DFT-HSE06 gives ZnAl2Se2S2 in C2 a computed smallest direct gap of 3.55 eV, a D_calc of 3.52 g/cc and a formation energy with respect to competing phases of 13 meV atom⁻¹.
DFT-HSE06 gives WO3 in Pnma a computed smallest direct gap of 3.60 eV. In the lab, WO3 (P21/c) shows a smallest direct gap of 3.5 eV (direct optical gap, photoelectrochemical).
DFT-HSE06 predicts that CsLiAu2 in Pmmn has a computed smallest direct gap of 1.20 eV.
r²SCAN+rVV10 gives Si2B11O10S7 in P-1 a computed smallest direct gap of 3.31 eV.
DFT-HSE06 gives NaAlS2 in C2/c a computed smallest direct gap of 4.37 eV.
DFT-HSE06 gives zircon-type thulium orthophosphate (remark: 4f levels left out) a computed smallest direct gap of 8.39 eV.
r²SCAN+rVV10 predicts that titanium(III) fluoride in P6_3/mcm has a computed smallest direct gap of 0.72 eV.
DFT-HSE06 gives phosphorus pentabromide in P6_3/mmc a computed smallest direct gap of 1.13 eV.
DFT-HSE06 gives Au4P2S6 in P1 a computed smallest direct gap of 2.31 eV.
r²SCAN+D3 predicts that CaGd2Te2S2 in R-3m has a computed smallest direct gap of 2.06 eV.
DFT-HSE06 predicts that CeCuNTe in P4/nmm has a computed smallest direct gap of 0.83 eV.
DFT-HSE06 gives mercury(II) oxide in R-3c a computed smallest direct gap of 2.10 eV.